Simulation summary

Calculations on Hg3 Mg1 S4 in No. 156 with r2SCAN yield a hole mass (harmonic mean over directions) of 0.185 m_e.